First-principles data

| Compound | Symmetry | Case | Method | Largest magnetic moment on any atom calculated with r2SCAN+U+V [μB] |
|---|---|---|---|---|
| TiNbS$_6$ | Pm | element: Ti | r2SCAN+U+V (U and V by linear response) | 0.00 |